Q: What does r²SCAN+rVV10 give for alpha-SnTe?
A: The crystallographic density Dx is 6.40 g/cm³, the E_compound − E_competing phases is -40 meV/atom and the cohesive energy is 3.27 eV per atom.
Experimentally, SnTe (Fm-3m) has a cohesive energy of 568 kJ/mol (heats of formation). Experimentally, SnTe (rock salt, Fm-3m) has a density of 6.4 g/cm³ (300 K).

Q: What does r²SCAN with spin-orbit coupling give for tetragonal SrBiS₂F (space group P4/nmm, tetragonal)?
A: The E_inv (r2SCAN, negative for inverted bands) is 3.71 eV.

Q: What does r²SCAN give for orthorhombic Sc₂CuS (space group Cmcm, orthorhombic)?
A: The magnetic moment is 0.0 μB/atom.

Task: estimate the r²SCAN result for the (111) surface of Co3InN (space group Pm-3m).
Answer: WF 4.7 eV